We ran r2SCAN on MoPt2-type Pt₂V and found that its shear elastic modulus is 119 GPa and its Young's modulus of elasticity is 306 GPa.
When ordered LaTe₀.₂₅S₀.₇₅ (R-3m, #166) is calculated with r2SCAN, the shear elastic modulus is 39 GPa and the Young's modulus of elasticity is 99 GPa.
When ordered Hg₀.₂₅Zn₀.₇₅Te (P-43m, #215) is calculated with r2SCAN+rVV10, the shear elastic modulus is 21 GPa and the Young's modulus of elasticity is 55 GPa.
When Ir₅La₇ (C2/m, #12) is calculated with r2SCAN+rVV10, the shear elastic modulus is 22 GPa and the Young's modulus of elasticity is 60 GPa.
We ran r2SCAN on Bi₂LaO₄I (P4/mmm, #123) and found that its shear elastic modulus is 35 GPa and its Young's modulus of elasticity is 90 GPa.
We ran r2SCAN on HfDyF₇ (P2₁, #4) and found that its shear elastic modulus is 34 GPa and its Young's modulus of elasticity is 85 GPa.
We ran r2SCAN on AlZnTm (P6₃/mmc, #194) and found that its shear elastic modulus is 60 GPa and its Young's modulus of elasticity is 144 GPa.
When BaPdP2O7 (P-1) is calculated with r2SCAN, the shear elastic modulus is 15 GPa and the Young's modulus of elasticity is 40 GPa.
When Na₂FeSO₄F₃ (P2₁/m, #11) is calculated with r2SCAN+U, the shear elastic modulus is 24 GPa and the Young's modulus of elasticity is 59 GPa.
We ran r2SCAN on Bi₂Sr₂S₅ (P-3m1, #164) and found that its shear elastic modulus is 18 GPa and its Young's modulus of elasticity is 45 GPa.
We ran r2SCAN on MoSi2-type FeAl2 (I4/mmm) (no spin) and found that its shear elastic modulus is 132 GPa and its Young's modulus of elasticity is 312 GPa.
We ran r2SCAN on Ir₂Tc (Cmcm, #63) and found that its shear elastic modulus is 200 GPa and its Young's modulus of elasticity is 509 GPa.